amorphous SiO2 slab bearing 4.1 OH per square nanometer of surface, band of the symmetric Si-O stretch of OH bonded to Si (one mode per cell) at the reacting site before the step O-H* + (O)2Hf(C5H5)(NMe2)* → (O)3Hf(C5H5)* + HNMe2 (earlier: HfCp(NMe2)3 binds at O-H and loses NMe2 as HNMe2, then the grafted group loses NMe2 as HNMe2 to another O-H), computational cell 1.5 nm² in area | r2SCAN+rVV10 (remark: such values missed their lab check in r2SCAN+rVV10; one small patch, and a learned potential made the glass) | vibrational frequency in the harmonic approximation 903 1/cm | ω_harm (D in place of H) 911 1/cm
otherwise H-covered Si(001)-2×1, band of the antisymmetric deformation of SiH3 bonded to C (2 modes per cell) at the reacting site after the step Si2H6(g) → SiH3* + SiH3* (at the two atoms of one dimer (bare Si and bare C)), 2.4 nm² cell | rev-vdW-DF2 (remark: the product may have lower forms) | intensity-weighted mean harmonic frequency 909 1/cm
amorphous InGaZnO4 with 6.9 OH per nm², band of the O-H stretch of OH bonded to Ga and In (mixed with the O-H stretch of OH bonded to two Zn; one mode per cell) at the reacting site after the step O-H* + O-SiH3* → (O)2SiH2* + H2 (earlier: SiH3(NiPr2) binds at O-H and loses NiPr2 as HNiPr2), 1.2 nm² cell | rev-vdW-DF2 (remark: such values missed their lab check in r2SCAN+rVV10; one small patch, and a learned potential made the glass; the product may have lower forms) | vibrational frequency in the harmonic approximation 3635 1/cm
corundum (alumina), (Mg_Al–N_O) defect complex, charge +1, C1 symmetry, local vibrational mode: the only one, mainly a stretch of O-N | PBEsol at r2SCAN's lattice (remark: its lab check passed, but had no case like this; may lie within the host's longitudinal optical band) | vibrational frequency in the harmonic approximation 894 1/cm
β-Si3N4(0001) with surface densities of 6.0 nm⁻² for NH2 and 6.0 nm⁻² for NH, band of the symmetric N-H stretch of weakly hydrogen-bonded NH2 bonded to Si (one mode per cell) at the reacting site before the step N-H* + SiHCl3 → N-SiHCl2* + HCl, computational cell 1.5 nm² in area | PBEsol (remark: such values missed their lab check in r2SCAN+rVV10) | vibrational frequency in the harmonic approximation 3367 1/cm
GaN (gallium nitride), (B_Ga–V_N) defect complex, charge +3, Cs symmetry, local vibrational mode: the 2nd highest of 9 | RPBE at r2SCAN's lattice | vibrational frequency in the harmonic approximation 949 1/cm